DFT results

palmierite-type Sr3V2O8, substitutional Na on the vanadium site, 1/4 substitution by r2SCAN meta-GGA => lattice parameter a 5.612 Å, c 20.68 Å
cubic Ag3Te (space group Pm-3m, cubic), substitutional Au on the Ag site, 1/24 substitution by AM05 => near-Fermi-level density of states (DOS, window half-width ≈ 0.4 eV) 0.226 states/eV per atom
monoclinic Na2GeO3 (space group Cm, monoclinic), neutral native O interstitial, 36-atom simulation cell by GW (G0W0 from PBEsol) => calculated largest gap near EF 4.841 eV, calculated occupied-unoccupied gap 4.841 eV
cubic Sc6Si2C (space group Fm-3m, cubic), substitutional Zr on the Sc site, 1/24 substitution by DFT (PBEsol) => substitution energy E_sub 0.12 eV